Within r2SCAN, trigonal CGe<sub>7</sub>Si<sub>6</sub>Sn<sub>2</sub> in P3m1 (remark: doubtful: it includes the strain energy of another functional's geometry) is found to have a formation enthalpy of 0.25 eV atom⁻¹.

Within PET-OMat-S (machine-learned potential), trigonal Al<sub>3</sub>InN<sub>4</sub> in P3m1 (-1.2% uniaxial strain along [0001]) is found to have a volume of 11.8 Å³ per atom.